Calculated properties

RPBE//rev-vdW-DF2 gives SiHF2(a) → SiHF(a) + F(a) on the Mo(111) facet an Ea from the adsorbed reactant of 0.32 eV.